Compound  Space group  Method  Result
PtCuAl₃  P3m1, trigonal  PET-OMat-S (machine-learned potential)  shear modulus (Hill average) 64.11 GPa; Young's modulus (Hill average) 163.7 GPa; elastic constant C11 202.2 GPa; elastic constant C12 84.79 GPa; elastic constant C13 64.84 GPa; elastic constant C33 271.0 GPa
InAl2N3  P3m1  PET-OMAD-S (machine-learned potential)  shear modulus (Hill average) 83.06 GPa; Young's modulus (Hill average) 214.2 GPa; elastic constant C11 295.1 GPa; elastic constant C12 109.2 GPa; elastic constant C13 87.89 GPa; elastic constant C33 370.5 GPa
AlB3N4  P-43m  DFT (PBEsol)  shear modulus (Hill average) 241.5 GPa; Young's modulus (Hill average) 577.4 GPa; highest zone-centre vibration of the computed cell 1020 cm⁻¹; energy of mixing from BN and AlN in the F-43m structure 300.2 meV/atom; Poisson's ratio (Hill average) 0.195; Vickers hardness (empirical estimate) 36.47 GPa
rock-salt SrS  -  DFT (PBEsol)  shear modulus (Hill average) 34.65 GPa; Young's modulus (Hill average) 85.45 GPa; elastic constant C11 122.9 GPa; elastic constant C12 18.55 GPa; elastic constant C44 26.20 GPa